W [Im-3m], coherent twin boundary on (112), 2% in-plane biaxial compression by r²SCAN (remark: not checked against measurements) => planar fault energy 750 mJ/m²
alpha-Al2O3 [R-3c], Mn-on-Al substitution (Mn_Al), q = +1, S = 3/2, n_def = 1×10²⁰ cm⁻³, without phonon–carrier scattering, orientational average by PBEsol (partly with r2SCAN force constants) + T-matrix and Boltzmann transport (remark: the same calculation in r2SCAN missed its lab check on dopants that give free carriers; the defect's scattering is probably a little low; leaves out scattering by the defect's spin or reorientation) => lattice contribution to the thermal conductivity at 200 K 60.8 W/(m·K), lattice contribution to the thermal conductivity at 400 K 23.6 W/(m·K), lattice contribution to the thermal conductivity at 600 K 15.3 W/(m·K)
hydrogen-terminated Si(110) surface, reaction SiCl2(g) + H* → SiHCl2* (insertion in a surface bond) at a surface Si atom, 1.25 nm² surface cell by transition-state theory on RPBE//r2SCAN+rVV10 (remark: not checked against measurements) => log10 r (r in s⁻¹ per free site), from the gas phase at 1 Torr and 400 °C -5.2, log10 r (r in s⁻¹ per free site), from the gas phase at 1 Torr and 600 °C -3.7, log10 r (r in s⁻¹ per free site), from the gas phase at 1 Torr and 800 °C -2.6, log10 r (r in s⁻¹ per free site), from the gas phase at 1 Torr and 1000 °C -1.9
M-phase (P21/c) HfO2 (-111) film with 6 layers of metal ions and vacuum on both sides, bare, doped with 2 N for O and 1 O vacancy per 44 Å² cell, dopants in the middle layers by one-shot HSE06 on r2SCAN+rVV10 orbitals and geometries (remark: not checked against measurements) => ΔE_sol (reactant NH3, product H2O) 3.050 eV per N
Ta2Se [P4/nmm], r2SCAN structure by HSE06 + Boltzmann transport with a constant relaxation time (remark: the same calculation in r2SCAN missed its lab check on Hall coefficients for a constant mean free path; without dispersion, so weakly bound layers or chains may lie too far apart; the mean Hall coefficient's sign depends on the scattering that is assumed; so anisotropic that a polycrystal's value can lie far from the mean) => ordinary Hall coefficient R_0 at 295 K in a weak field parallel to a (negative for electron-like carriers) 0.425 ×10⁻¹⁰ m³/C, ordinary part of the weak-field Hall coefficient at 295 K for H//c (R_H < 0 if electron-like) 4.65 ×10⁻¹⁰ m³/C, direction-averaged ordinary low-field Hall coefficient R_H at 295 K (negative for electrons) 1.83 ×10⁻¹⁰ m³/C
the reaction HI* → H* + I* on Ni-terminated δ-Ni2Si(100) (axes b < a < c) by RPBE//rev-vdW-DF2 (remark: the saddle is mainly another motion than the bond's breaking) => transition-state energy relative to the adsorbed reactant 0.08 eV, E_TS relative to the gas-phase reactant -0.25 eV
carbon-doped oxide (SiCOH) with two CH3 for every three Si (amorphous Si27C18O45H54 model), reaction Si-CH3 + NH3 → Si-NH2 + CH4 of one molecule with one Si-CH3 bond, one bond chosen for product stability, 1.83 Å long, coordination 3 O + 1 C at the attacked Si and 3 H + 1 Si at the leaving C, angles to the bond at that C 110°, 111°, 113° by rev-vdW-DF2 on r2SCAN+rVV10 geometries (remark: the same calculation in r2SCAN+rVV10 missed its lab check on reaction energies; the glass is a bond-switching model) => energy change on reaction (starting from the free gas and the empty glass, by-product lost to the gas phase, negative if energetically favoured) -0.76 eV
boron-doped wurtzite Ga0.75Sc0.25N (4.17% of cation sites), σ = 0, Ga34Sc12B2N48 SQS (one configuration), homogeneous P reversal, wurtzite → h-BN-like → inverted wurtzite by r2SCAN+rVV10 (remark: this method missed its lab check; real films switch at far lower fields) => intrinsic coercive field for forward switching, from the steepest slope of the energy path 22.6 MV/cm, E_c (intrinsic, max. path slope, backward) 22.9 MV/cm